First-principles data

Calculations on K2Li4Ac2BiSb3 [Cm] with PBEsol (remark: doubtful) yield a m_e* of 0.60 m_0.